[an independent-particle absorption spectrum (r2SCAN+rVV10, shifted to HSE06's gap)] LiVWS4 in Pmma: photovoltaic efficiency limit for an absorber thickness of 30 nm = 14.5 %, calculated absorption onset relative to the band gap = 0.33 eV, Δn(589 nm) = 1.518, refractive index at 589 nm = 4.13